DFT results

According to DFT (PBE), the (10-10) surface of ZrN (P63/mmc) (11.0 Å film) (remark: doubtful: it includes the strain energy of another functional's geometry) has an E_surf of 1.51 J/m2. At the PET-OMAD-S (machine-learned potential) level, the (110) surface of tetragonal WAs (I41md) (3.5 Å film) shows an E_surf of 1.54 J/m2. At the DFT (PBE) level, the (110) surface of tetragonal Cu2HfSc (P4/mmm) (11.3 Å film) (remark: doubtful: it includes the strain energy of another functional's geometry) shows an E_surf of 1.48 J/m2. According to DFT (r2SCAN), the (110) surface of elpasolite cesium sodium indium chloride (14.8 Å film) has an E_surf of 0.24 J/m2. At the PET-OMat-S (machine-learned potential) level, the (010) surface of monoclinic SnGeSiN4 (P21/m) (7.8 Å film) shows an E_surf of 1.71 J/m2. According to DFT (PBE), the (0001) surface of rh-indium sesquioxide (9.7 Å film) (remark: doubtful: it includes the strain energy of another functional's geometry) has an E_surf of 1.12 J/m2. At the DFT (PBEsol) level, the (10-10) surface of w-boron nitride (P63mc) (11.1 Å film) (remark: doubtful: it includes the strain energy of another functional's geometry) shows an E_surf of 2.25 J/m2. At the WC level, the (11-20) surface of In3P2As (P3m1) (8.4 Å film) (remark: doubtful: it includes the strain energy of another functional's geometry) shows an E_surf of 0.61 J/m2. At the DFT (PBEsol) level, the (110) surface of zinc blende magnesium selenide (16.8 Å film) shows an E_surf of 0.50 J/m2. At the CHGNet 0.3.0 (machine-learned potential) level, the (11-20) surface of trigonal PbGeSi4 (P3m1) (6.1 Å film) shows an E_surf of 0.46 J/m2. At the DFT (LDA) level, the (10-10) surface of hexagonal lead sulphide (P63mc) (14.2 Å film) (remark: doubtful: it includes the strain energy of another functional's geometry) shows an E_surf of 0.46 J/m2. At the MACE-MPA-0 (machine-learned potential) level, the (100) surface of CaBe2Ge2-type Ni2LaAs2 (6.3 Å film) shows an E_surf of 0.97 J/m2. According to DFT (LDA), the (11-20) surface of CaZn2Sb2 (P-3m1) (4.4 Å film) has an E_surf of 0.58 J/m2. According to PET-MAD-S 1.6+D3(BJ) (machine-learned potential), the (11-20) surface of CdHgSTe (P3m1) (4.5 Å film) has an E_surf of 0.26 J/m2. According to WC, the (10-11) surface of rhombohedral scandium(III) oxide (R-3c) (4.4 Å film) (remark: doubtful: it includes the strain energy of another functional's geometry) has an E_surf of 1.53 J/m2. According to PET-OMat-S (machine-learned potential), the (010) surface of VW2N3 (Amm2) (7.1 Å film) has an E_surf of 2.19 J/m2. At the DFT (LDA) level, the (11-20) surface of Al4N3P (P3m1) (6.5 Å film) shows an E_surf of 1.34 J/m2. At the PET-MAD-S 1.6 (machine-learned potential) level, the (110) surface of orthorhombic Al4Cu (Immm) (9.0 Å film) shows an E_surf of 0.99 J/m2. At the DFT (PBE) level, the (11-20) surface of rhombohedral Al2Cu3Ni3 (R-3m) (4.1 Å film) shows an E_surf of 1.63 J/m2. According to DFT (r2SCAN), the (10-10) surface of trigonal Sn3CuAu2 (P-3m1) (3.7 Å film) (remark: doubtful: it includes the strain energy of another functional's geometry) has an E_surf of 0.59 J/m2. At the DFT (PBEsol) level, the (010) surface of Li2TaNbO6 (Amm2) (6.6 Å film) shows an E_surf of 0.15 J/m2. According to RPBE, the (001) surface of rock salt hafnium mononitride (Fm-3m) (13.6 Å film) (remark: doubtful: it includes the strain energy of another functional's geometry) has an E_surf of 1.34 J/m2. According to DFT (LDA), the (110) surface of VMn (Pm-3m) (11.9 Å film) (remark: doubtful) has an E_surf of 3.61 J/m2. According to PET-OMat-S (machine-learned potential), the (100) surface of orthorhombic ordered Ta0.5Nb0.5N (Imm2) (4.4 Å film) has an E_surf of 2.65 J/m2.